DFT results

Sn4CdHg3S8 [P-3m1] was studied in PET-OMat-S (machine-learned potential) (remark: doubtful: the cell and its end members may not have kept one structure), where its energy of mixing from SnHgS2 and SnCdS2 in the P-3m1 structure equals 54.04 meV/atom.

Sn$_{4}$Cd$_{3}$HgS$_{8}$ [P$\bar{3}$m1, no. 164] was studied in PET-OMat-S (machine-learned potential) (remark: doubtful: the cell and its end members may not have kept one structure), where its energy of mixing from SnHgS2 and SnCdS2 in the P-3m1 structure equals 161.7 meV/atom.